First-principles data

Compound & Space group & Functional & Bulk modulus [GPa] \\
\hline
Ge2PdRuSr & I-4m2 & PET-MAD-S 1.6 (machine-learned potential) & 75 \\
Cu2GeHgS2Se2 & Fmm2 & DFT-PBEsol & 72 \\
Hf2TaGe6 & C222 & DFT-PBEsol & 141 \\
AlCu2Sc4Zn & R-3m & DFT-PBEsol & 89 \\
Ir4Ni4Pd & I4/mmm & PET-OMat-S (machine-learned potential) & 243 \\
HfSc2Zn6Zr3 & I4mm & PET-MAD-S 1.6 (machine-learned potential) & 94 \\
Au3Pd7 & C2/m & EAM (force field) & 181 \\
AuTiZn2 & Fm-3m & PET-OMAD-S (machine-learned potential) & 134 \\
O4SnV & I4_1md & DFT-PBEsol & 213 \\
WRuNi2 & P4/mmm & HSEsol & 316 \\
Ag2GaInSr & Imm2 & DFT-PBEsol & 59 \\
ordered Al0.5In0.5N & Cmmm & PET-MAD-S 1.6 (machine-learned potential) & 164 \\